hybrid DFT (HSE06) predicts that near-interface H interstitial in the nitrided SiO₂/4H-SiC(112̄0) stack (2.1 Å into the amorphous SiO2 from interface 1, bonded to 1 N at charge +1, bonded to 1 Si at charge -1) (remark: one site in one model; one charge is only metastable; its rebonding leaves an atom further out short of a bond; its depth differs with its charge; this method missed its lab check) has a thermodynamic transition level ε(+1/0) relative to the 4H-SiC valence band maximum of 3.69 eV, a +1/0 transition level below the CBM of 4H-SiC of -0.56 eV, a trap energy ET − EV for the +1/0 transition, with respect to the a-SiO₂ valence band of 6.24 eV and a separation between the amorphous SiO₂ conduction-band edge and the +1/0 trap level, EC − Et of 1.24 eV.